Computed values

Cu2PtS6 (Pnnm) was studied in HSE, where its calculated VBM–CBM gap equals 0.1 eV. Within HSE, Na3LaP2 (P-3m1) is found to have a calculated VBM–CBM gap of 1.6 eV. half-Heusler PtSbSc was studied in r²SCAN+rVV10, where its calculated VBM–CBM gap equals 0.8 eV. Be5H12K2 (Cm) was studied in HSE, where its calculated VBM–CBM gap equals 3.8 eV. Within HSE, CuK2NbSe4 (Fddd) is found to have a calculated VBM–CBM gap of 1.9 eV. Within HSE, NaLiO (P4/nmm) is found to have a calculated VBM–CBM gap of 5.1 eV. CoMnNiSe3 (Cc) was studied in r²SCAN, where its calculated VBM–CBM gap equals 0.6 eV. Within r²SCAN+D4, (SBrF2)(AsF6) (P1) is found to have a calculated VBM–CBM gap of 4.7 eV.